{"formula": "orthorhombic Nb2Cs5S4Cl9", "sg": "#71", "xc": "r2SCAN+rVV10", "hole effective mass along the a axis [m0]": 0.94}
{"formula": "ZnNiF6", "sg": "R-3", "xc": "r2SCAN+U", "hole effective mass mh* in the (001) plane [m0]": 7.4, "hole eff. mass (c direction) [m0]": 20}
{"formula": "monoclinic Fe3O10P2", "sg": "#14", "xc": "r2SCAN+U", "effective mass of holes at 13° to the c-axis [m0]": 5.6, "effective mass of holes at 13° to the bc-plane normal [m0]": 10, "b-axis hole effective mass [m0]": 20}
{"formula": "monoclinic AuAgSr2O4", "sg": "#12", "xc": "r²SCAN", "b-axis hole effective mass [m0]": 0.41, "m*h (2° off [10−1]) [m0]": 1.1, "hole effective mass at 28° from the normal to the ab plane [m0]": 5.4}
{"formula": "Ca2ZnAs2", "sg": "Ibam", "xc": "r²SCAN", "b-axis hole effective mass [m0]": 0.35, "hole eff. mass (c direction) [m0]": 0.57, "hole effective mass along the a axis [m0]": 0.81}
{"formula": "monoclinic VMg3O4", "sg": "#13", "xc": "r2SCAN+U", "out-of-plane hole effective mass (⊥ ab) [m0]": 12, "hole effective mass along the a axis [m0]": 21, "b-axis hole effective mass [m0]": 25}
{"formula": "triclinic C15H17NO2S", "sg": "#2", "xc": "r2SCAN+rVV10", "effective mass of holes at 8° to the bc-plane normal [m0]": 15, "m*h (8° off [011]) [m0]": 36}
{"formula": "trigonal NpNaRbBr6", "sg": "#163", "xc": "r2SCAN+rVV10", "hole effective mass mh* in the (001) plane [m0]": 46, "hole eff. mass (c direction) [m0]": 7.6}